Q: What does r²SCAN+rVV10 give for a WC(10-11)/ZrTe(10-11) junction, coincidence cell 2?
A: The interfacial work of separation is 3.07 J/m2, the shortest interatomic distance across the interface is 2.35 Å and the contact potential difference Φ(WC) − Φ(ZrTe) is 0.479 eV.

Task: estimate the DFT (r2SCAN) result for the (010) face of Sc3P (Pnma).
Answer: work function 3.24 eV

Q: What does r²SCAN+rVV10 with HSE06 band edges give for Cu2CdGeSe4(001) grown on monoclinic Al2O3(100)?
A: The valence band offset ΔEv (positive if lower in Al2O3) is 2.96 eV and the conduction band offset ΔEc (positive if lower in Al2O3) is -2.85 eV.

Q: What does r²SCAN+rVV10 give for a NaCl(100)/RbPrSe2(10-11) junction, coincidence cell 2?
A: The interfacial work of separation is 0.200 J/m2, the shortest interatomic distance across the interface is 2.94 Å and the interface dipole barrier is 0.210 eV.

Task: estimate the r²SCAN+rVV10 result for a Li3P(0001)/SrCuAs(0001) junction.
Answer: interfacial work of separation 1.34 J/m2, shortest interatomic distance across the interface 2.41 Å and interface dipole barrier 0.127 eV

Task: estimate the r²SCAN+rVV10 result for an orthorhombic SrZrO3(010)/SrTiO3(110) junction.
Answer: interfacial work of separation 1.50 J/m2, shortest interatomic distance across the interface 1.84 Å and interface dipole barrier -0.316 eV

Q: What does r²SCAN+rVV10 give for W(110) on top of Al-terminated LiAlO2(101) (γ-LiAlO2 structure) (remark: this method failed a lab check: a work of adhesion's change between two substrates)?
A: The interfacial work of separation is 2.18 J/m2, the min(W_sep, 2γ_metal) is 2.18 J/m2 and the contact angle θ is 116 °.

Task: estimate the r²SCAN+rVV10 result for a CuAlSe2(110)/Ga2Se3(010) junction.
Answer: interfacial work of separation 1.16 J/m2, shortest interatomic distance across the interface 2.39 Å and interface dipole barrier 0.594 eV

Q: What does DFT (r2SCAN) give for C49-TiSi2/InGaAs2(110)?
A: The γ_int is 0.420 J/m2.

Q: What does DFT (r2SCAN) give for the (101) face of Hf3P (I-4)?
A: The γ_surf is 2.10 J/m2.

Task: estimate the HSE06 + SOC result for an In0.3125Al0.6875As0.5Sb0.5/InP heterostructure (substrate: InP(001)).
Answer: conduction band offset ΔEc (positive if lower in In0.3125Al0.6875As0.5Sb0.5) -0.719 eV, valence band offset ΔEv (positive if lower in InP) 0.710 eV, computed energy gap of In0.3125Al0.6875As0.5Sb0.5 1.39 eV and computed energy gap of InP 1.38 eV

Task: estimate the r²SCAN+rVV10 with HSE06 band edges result for P63/mmc Na3Sb(10-10) on Pnma SrCaSi(001).
Answer: valence band offset ΔEv (positive if lower in SrCaSi) -0.744 eV and conduction band offset ΔEc (positive if lower in SrCaSi) -0.698 eV

Q: What does r²SCAN+rVV10 give for a BaTe(100)/Si(100) junction?
A: The interfacial work of separation is 0.671 J/m2, the shortest interatomic distance across the interface is 2.61 Å and the interface dipole barrier is -1.71 eV.

Task: estimate the r²SCAN+rVV10 result for bilayer BaPSe3.
Answer: kn 61.9 GPa/nm, interlayer sliding stiffness 9.62 GPa/nm and interlayer distance between facing atomic planes 3.13 Å

Task: estimate the r²SCAN+rVV10 result for a NiS(11-20)/Li2Te(110) junction, coincidence cell 2.
Answer: shortest interatomic distance across the interface 2.36 Å and interface dipole barrier 1.36 eV

Q: What does HSE06 + SOC give for a GaAs0.1875Sb0.8125/In0.5625Al0.4375As heterostructure (substrate: GaSb(001))?
A: The conduction band offset ΔEc (positive if lower in GaAs0.1875Sb0.8125) is -0.120 eV, the valence band offset ΔEv (positive if lower in In0.5625Al0.4375As) is 0.636 eV, the computed energy gap of GaAs0.1875Sb0.8125 is 0.371 eV and the computed energy gap of In0.5625Al0.4375As is 0.887 eV.

Q: What does r²SCAN+rVV10 with HSE06 band edges give for AlF3(10-14) grown on AlAs(110)?
A: The valence band offset ΔEv (positive if lower in AlAs) is -7.02 eV and the conduction band offset ΔEc (positive if lower in AlAs) is 1.75 eV.

Q: What does r²SCAN+rVV10 with HSE06 band edges give for a LuS(100)/SrO(100) stack, coincidence cell 2 (remark: this method failed a lab check: a barrier's change between two metals on one substrate)?
A: The Schottky barrier height for electrons is 0.895 eV and the Schottky barrier height for holes is 3.88 eV.

Q: What does r²SCAN+rVV10 give for I4/mmm TiAl3(112) on P63mc GaN(10-10), fit 2?
A: The shortest interatomic distance across the interface is 1.93 Å and the interface dipole barrier is -0.0198 eV.

Task: estimate the r²SCAN+rVV10 with HSE06 band edges result for BaF2(110) grown on MgO(100).
Answer: valence band offset ΔEv (positive if lower in MgO) -3.55 eV and conduction band offset ΔEc (positive if lower in MgO) -1.41 eV

Task: estimate the r²SCAN+rVV10 with HSE06 band edges result for MgSe(100) grown on MgTe(10-10), coincidence cell 2.
Answer: valence band offset ΔEv (positive if lower in MgTe) -0.178 eV and conduction band offset ΔEc (positive if lower in MgTe) -0.754 eV

Task: estimate the r²SCAN+rVV10 with HSE06 band edges result for P-3m1 MgBr2(0001) on Imma MgB7(001).
Answer: valence band offset ΔEv (positive if lower in MgB7) -2.94 eV and conduction band offset ΔEc (positive if lower in MgB7) 0.367 eV

Task: estimate the r²SCAN+rVV10 with HSE06 band edges result for LiCl(100) grown on tetragonal ZrO2(001).
Answer: valence band offset ΔEv (positive if lower in ZrO2) 0.201 eV and conduction band offset ΔEc (positive if lower in ZrO2) 2.40 eV

Task: estimate the r²SCAN+rVV10 result for a RuO2(101)/NiGe(011) junction.
Answer: interfacial work of separation 1.56 J/m2, shortest interatomic distance across the interface 1.81 Å and contact potential difference Φ(RuO2) − Φ(NiGe) 0.556 eV